DFT results

Calculations on orthorhombic RbKAu2S2 (space group Amm2, #38) with r²SCAN+rVV10 shifted to the HSE06 gap yield a threshold energy for direct absorption of 1 per micrometer of 3.45 eV, a calculated absorption edge offset above E_g of 0.54 eV, a threshold energy for direct absorption of 10 per micrometer of 3.74 eV, an optical absorption coefficient for vertical transitions at a wavelength of 589 nm of 0.00 per μm and a theoretical maximum power conversion efficiency of a 0.5 μm thick solar cell from direct absorption of 1.8 %.
Calculations on rhombohedral KNa2InF6 (space group R3, #146) with r²SCAN shifted to the HSE06 gap yield a threshold energy for direct absorption of 1 per micrometer of 7.63 eV, a calculated absorption edge offset above E_g of 0.17 eV, a threshold energy for direct absorption of 10 per micrometer of 8.10 eV, an optical absorption coefficient for vertical transitions at a wavelength of 589 nm of 0.00 per μm and a theoretical maximum power conversion efficiency of a 0.5 μm thick solar cell from direct absorption of 0.0 %.
With r²SCAN shifted to the HSE06 gap, we obtain for monoclinic barium hexahydroxostannate (space group P21/c, #14) a threshold energy for direct absorption of 1 per micrometer of 5.99 eV, a calculated absorption edge offset above E_g of 0.34 eV, a threshold energy for direct absorption of 10 per micrometer of 6.75 eV, an optical absorption coefficient for vertical transitions at a wavelength of 589 nm of 0.00 per μm and a theoretical maximum power conversion efficiency of a 0.5 μm thick solar cell from direct absorption of 0.0 %.
With r²SCAN shifted to the HSE06 gap+SOC, we obtain for tetragonal CsTl2ZnBr5 (space group I4/mcm, #140) a threshold energy for direct absorption of 1 per micrometer of 3.76 eV, a calculated absorption edge offset above E_g of 0.08 eV, a threshold energy for direct absorption of 10 per micrometer of 4.04 eV, an optical absorption coefficient for vertical transitions at a wavelength of 589 nm of 0.00 per μm and a theoretical maximum power conversion efficiency of a 0.5 μm thick solar cell from direct absorption of 0.4 %.
With r²SCAN+U shifted to the HSE06 gap, we obtain for Mg14ZnMnO16 (space group P4/mmm) a threshold energy for direct absorption of 1 per micrometer of 5.43 eV, a calculated absorption edge offset above E_g of 1.53 eV, a threshold energy for direct absorption of 10 per micrometer of 6.50 eV, an optical absorption coefficient for vertical transitions at a wavelength of 589 nm of 0.00 per μm and a theoretical maximum power conversion efficiency of a 0.5 μm thick solar cell from direct absorption of 0.0 %.
With r²SCAN+rVV10 shifted to the HSE06 gap, we obtain for rhombohedral KAg2YCl6 (space group R3, #146) a threshold energy for direct absorption of 1 per micrometer of 4.89 eV, a calculated absorption edge offset above E_g of 0.85 eV, a threshold energy for direct absorption of 10 per micrometer of 5.09 eV, an optical absorption coefficient for vertical transitions at a wavelength of 589 nm of 0.00 per μm and a theoretical maximum power conversion efficiency of a 0.5 μm thick solar cell from direct absorption of 0.0 %.
Calculations on monoclinic Rb3BiSc2Se6 (space group C2/m, #12) with r²SCAN shifted to the HSE06 gap+SOC yield a threshold energy for direct absorption of 1 per micrometer of 2.77 eV, a calculated absorption edge offset above E_g of 0.09 eV, a threshold energy for direct absorption of 10 per micrometer of 2.79 eV, an optical absorption coefficient for vertical transitions at a wavelength of 589 nm of 0.00 per μm and a theoretical maximum power conversion efficiency of a 0.5 μm thick solar cell from direct absorption of 7.2 %.
With r²SCAN shifted to the HSE06 gap, we obtain for orthorhombic Na2Be2Si3O9 (space group Pnma, #62) a threshold energy for direct absorption of 1 per micrometer of 7.54 eV, a calculated absorption edge offset above E_g of 1.12 eV, a threshold energy for direct absorption of 10 per micrometer of 8.35 eV, an optical absorption coefficient for vertical transitions at a wavelength of 589 nm of 0.00 per μm and a theoretical maximum power conversion efficiency of a 0.5 μm thick solar cell from direct absorption of 0.0 %.
Calculations on orthorhombic cadmium titanate (space group Pnma, #62) with r²SCAN shifted to the HSE06 gap yield a threshold energy for direct absorption of 1 per micrometer of 3.94 eV, a calculated absorption edge offset above E_g of 0.21 eV, a threshold energy for direct absorption of 10 per micrometer of 4.08 eV, an optical absorption coefficient for vertical transitions at a wavelength of 589 nm of 0.00 per μm and a theoretical maximum power conversion efficiency of a 0.5 μm thick solar cell from direct absorption of 0.1 %.
Calculations on orthorhombic HoGaO3 (space group Pnma, #62) with r²SCAN shifted to the HSE06 gap (remark: 4f levels left out) yield a threshold energy for direct absorption of 1 per micrometer of 5.86 eV, a calculated absorption edge offset above E_g of 0.05 eV, a threshold energy for direct absorption of 10 per micrometer of 6.42 eV, an optical absorption coefficient for vertical transitions at a wavelength of 589 nm of 0.00 per μm and a theoretical maximum power conversion efficiency of a 0.5 μm thick solar cell from direct absorption of 0.0 %.
Calculations on Y2Be2GeO7 (space group P-421m) with r²SCAN shifted to the HSE06 gap yield a threshold energy for direct absorption of 1 per micrometer of 6.46 eV, a calculated absorption edge offset above E_g of 0.01 eV, a threshold energy for direct absorption of 10 per micrometer of 7.19 eV, an optical absorption coefficient for vertical transitions at a wavelength of 589 nm of 0.00 per μm and a theoretical maximum power conversion efficiency of a 0.5 μm thick solar cell from direct absorption of 0.0 %.
With r²SCAN+U shifted to the HSE06 gap, we obtain for triclinic Cu5Mn2(PO4)4(OH)2 (space group P-1, #2) a threshold energy for direct absorption of 1 per micrometer of 3.39 eV, a calculated absorption edge offset above E_g of 0.00 eV, a threshold energy for direct absorption of 10 per micrometer of 3.50 eV, an optical absorption coefficient for vertical transitions at a wavelength of 589 nm of 0.00 per μm and a theoretical maximum power conversion efficiency of a 0.5 μm thick solar cell from direct absorption of 1.7 %.
With r²SCAN+rVV10 shifted to the HSE06 gap, we obtain for triclinic C6H11AlCl2O (space group P-1, #2) a threshold energy for direct absorption of 1 per micrometer of 7.60 eV, a calculated absorption edge offset above E_g of 0.26 eV, a threshold energy for direct absorption of 10 per micrometer of 7.94 eV, an optical absorption coefficient for vertical transitions at a wavelength of 589 nm of 0.00 per μm and a theoretical maximum power conversion efficiency of a 0.5 μm thick solar cell from direct absorption of 0.0 %.
With r²SCAN shifted to the HSE06 gap, we obtain for trigonal Cs3SmSb2O6 (space group P-3m1, #164) (remark: 4f levels left out) a threshold energy for direct absorption of 1 per micrometer of 3.93 eV, a calculated absorption edge offset above E_g of 0.02 eV, a threshold energy for direct absorption of 10 per micrometer of 4.30 eV, an optical absorption coefficient for vertical transitions at a wavelength of 589 nm of 0.00 per μm and a theoretical maximum power conversion efficiency of a 0.5 μm thick solar cell from direct absorption of 0.1 %.
With r²SCAN shifted to the HSE06 gap, we obtain for monoclinic BaAg2GeF8 (space group P2/m, #10) a threshold energy for direct absorption of 1 per micrometer of 5.29 eV, a calculated absorption edge offset above E_g of 1.46 eV, a threshold energy for direct absorption of 10 per micrometer of 7.30 eV, an optical absorption coefficient for vertical transitions at a wavelength of 589 nm of 0.00 per μm and a theoretical maximum power conversion efficiency of a 0.5 μm thick solar cell from direct absorption of 0.0 %.
With r²SCAN+U shifted to the HSE06 gap, we obtain for CdNiF4 (space group Cmmm) a threshold energy for direct absorption of 1 per micrometer of 6.19 eV, a calculated absorption edge offset above E_g of 1.38 eV, a threshold energy for direct absorption of 10 per micrometer of 6.83 eV, an optical absorption coefficient for vertical transitions at a wavelength of 589 nm of 0.00 per μm and a theoretical maximum power conversion efficiency of a 0.5 μm thick solar cell from direct absorption of 0.0 %.
Calculations on monoclinic C5H9Cl2N3 (space group P21/c, #14) with r²SCAN+rVV10 shifted to the HSE06 gap yield a threshold energy for direct absorption of 1 per micrometer of 4.19 eV, a calculated absorption edge offset above E_g of 0.04 eV, a threshold energy for direct absorption of 10 per micrometer of 4.32 eV, an optical absorption coefficient for vertical transitions at a wavelength of 589 nm of 0.00 per μm and a theoretical maximum power conversion efficiency of a 0.5 μm thick solar cell from direct absorption of 0.0 %.
Calculations on triclinic C17H15N3S2 (space group P-1, #2) with r²SCAN+rVV10 shifted to the HSE06 gap yield a threshold energy for direct absorption of 1 per micrometer of 3.78 eV, a calculated absorption edge offset above E_g of 0.01 eV, a threshold energy for direct absorption of 10 per micrometer of 3.87 eV, an optical absorption coefficient for vertical transitions at a wavelength of 589 nm of 0.00 per μm and a theoretical maximum power conversion efficiency of a 0.5 μm thick solar cell from direct absorption of 0.3 %.
Calculations on orthorhombic SrCaGa4O8 (space group Imm2, #44) with r²SCAN shifted to the HSE06 gap yield a threshold energy for direct absorption of 1 per micrometer of 4.51 eV, a calculated absorption edge offset above E_g of 0.14 eV, a threshold energy for direct absorption of 10 per micrometer of 5.30 eV, an optical absorption coefficient for vertical transitions at a wavelength of 589 nm of 0.00 per μm and a theoretical maximum power conversion efficiency of a 0.5 μm thick solar cell from direct absorption of 0.0 %.
With r²SCAN shifted to the HSE06 gap, we obtain for triclinic YbB2O4Cl (space group P-1, #2) a threshold energy for direct absorption of 1 per micrometer of 3.03 eV, a calculated absorption edge offset above E_g of 0.01 eV, a threshold energy for direct absorption of 10 per micrometer of 3.07 eV, an optical absorption coefficient for vertical transitions at a wavelength of 589 nm of 0.00 per μm and a theoretical maximum power conversion efficiency of a 0.5 μm thick solar cell from direct absorption of 4.2 %.
With r²SCAN shifted to the HSE06 gap, we obtain for trigonal AgMgAlCl6 (space group P-31c, #163) a threshold energy for direct absorption of 1 per micrometer of 5.31 eV, a calculated absorption edge offset above E_g of 0.65 eV, a threshold energy for direct absorption of 10 per micrometer of 5.96 eV, an optical absorption coefficient for vertical transitions at a wavelength of 589 nm of 0.00 per μm and a theoretical maximum power conversion efficiency of a 0.5 μm thick solar cell from direct absorption of 0.0 %.
Calculations on hexagonal Zn4OF6 (space group P63mc, #186) with r²SCAN shifted to the HSE06 gap yield a threshold energy for direct absorption of 1 per micrometer of 4.49 eV, a calculated absorption edge offset above E_g of 0.06 eV, a threshold energy for direct absorption of 10 per micrometer of 6.75 eV, an optical absorption coefficient for vertical transitions at a wavelength of 589 nm of 0.00 per μm and a theoretical maximum power conversion efficiency of a 0.5 μm thick solar cell from direct absorption of 0.0 %.
With r²SCAN shifted to the HSE06 gap, we obtain for monoclinic Ba3SrPa2O9 (space group C2, #5) a threshold energy for direct absorption of 1 per micrometer of 5.53 eV, a calculated absorption edge offset above E_g of 0.34 eV, a threshold energy for direct absorption of 10 per micrometer of 6.15 eV, an optical absorption coefficient for vertical transitions at a wavelength of 589 nm of 0.00 per μm and a theoretical maximum power conversion efficiency of a 0.5 μm thick solar cell from direct absorption of 0.0 %.
With r²SCAN+rVV10 shifted to the HSE06 gap, we obtain for monoclinic Cs2RbK3Br6 (space group C2/m, #12) a threshold energy for direct absorption of 1 per micrometer of 5.57 eV, a calculated absorption edge offset above E_g of 0.02 eV, a threshold energy for direct absorption of 10 per micrometer of 6.38 eV, an optical absorption coefficient for vertical transitions at a wavelength of 589 nm of 0.00 per μm and a theoretical maximum power conversion efficiency of a 0.5 μm thick solar cell from direct absorption of 0.0 %.
With r²SCAN+U shifted to the HSE06 gap, we obtain for monoclinic NaFeV2O7 (space group C2, #5) a threshold energy for direct absorption of 1 per micrometer of 3.82 eV, a calculated absorption edge offset above E_g of 0.10 eV, a threshold energy for direct absorption of 10 per micrometer of 4.00 eV, an optical absorption coefficient for vertical transitions at a wavelength of 589 nm of 0.00 per μm and a theoretical maximum power conversion efficiency of a 0.5 μm thick solar cell from direct absorption of 0.2 %.
Calculations on monoclinic CsPrW2O8 (space group C2/c, #15) with r²SCAN shifted to the HSE06 gap (remark: 4f levels left out) yield a threshold energy for direct absorption of 1 per micrometer of 5.35 eV, a calculated absorption edge offset above E_g of 0.12 eV, a threshold energy for direct absorption of 10 per micrometer of 5.52 eV, an optical absorption coefficient for vertical transitions at a wavelength of 589 nm of 0.00 per μm and a theoretical maximum power conversion efficiency of a 0.5 μm thick solar cell from direct absorption of 0.0 %.
Calculations on triclinic C17H18N2S2 (space group P-1, #2) with r²SCAN+rVV10 shifted to the HSE06 gap yield a threshold energy for direct absorption of 1 per micrometer of 4.22 eV, a calculated absorption edge offset above E_g of 0.06 eV, a threshold energy for direct absorption of 10 per micrometer of 4.32 eV, an optical absorption coefficient for vertical transitions at a wavelength of 589 nm of 0.00 per μm and a theoretical maximum power conversion efficiency of a 0.5 μm thick solar cell from direct absorption of 0.0 %.
Calculations on Rb2KZnBr5 (space group I4/mcm) with r²SCAN+rVV10 shifted to the HSE06 gap yield a threshold energy for direct absorption of 1 per micrometer of 4.97 eV, a calculated absorption edge offset above E_g of 0.17 eV, a threshold energy for direct absorption of 10 per micrometer of 5.79 eV, an optical absorption coefficient for vertical transitions at a wavelength of 589 nm of 0.00 per μm and a theoretical maximum power conversion efficiency of a 0.5 μm thick solar cell from direct absorption of 0.0 %.
With r²SCAN+rVV10 shifted to the HSE06 gap, we obtain for rhombohedral CsBiBe2Cl8 (space group R-3, #148) a threshold energy for direct absorption of 1 per micrometer of 4.70 eV, a calculated absorption edge offset above E_g of 0.06 eV, a threshold energy for direct absorption of 10 per micrometer of 4.72 eV, an optical absorption coefficient for vertical transitions at a wavelength of 589 nm of 0.00 per μm and a theoretical maximum power conversion efficiency of a 0.5 μm thick solar cell from direct absorption of 0.0 %.
With r²SCAN+U shifted to the HSE06 gap, we obtain for Cs5CdNi4F15 (space group P63/mmc) a threshold energy for direct absorption of 1 per micrometer of 6.16 eV, a calculated absorption edge offset above E_g of 0.19 eV, a threshold energy for direct absorption of 10 per micrometer of 7.51 eV, an optical absorption coefficient for vertical transitions at a wavelength of 589 nm of 0.00 per μm and a theoretical maximum power conversion efficiency of a 0.5 μm thick solar cell from direct absorption of 0.0 %.
With r²SCAN+U shifted to the HSE06 gap, we obtain for trigonal GdFeTeO6 (space group P-31c, #163) a threshold energy for direct absorption of 1 per micrometer of 3.91 eV, a calculated absorption edge offset above E_g of 0.06 eV, a threshold energy for direct absorption of 10 per micrometer of 4.64 eV, an optical absorption coefficient for vertical transitions at a wavelength of 589 nm of 0.00 per μm and a theoretical maximum power conversion efficiency of a 0.5 μm thick solar cell from direct absorption of 0.1 %.
Calculations on tetragonal KNa4CuO2Se (space group P4/mmm, #123) with r²SCAN shifted to the HSE06 gap yield a threshold energy for direct absorption of 1 per micrometer of 3.13 eV, a calculated absorption edge offset above E_g of 0.32 eV, a threshold energy for direct absorption of 10 per micrometer of 4.23 eV, an optical absorption coefficient for vertical transitions at a wavelength of 589 nm of 0.00 per μm and a theoretical maximum power conversion efficiency of a 0.5 μm thick solar cell from direct absorption of 3.3 %.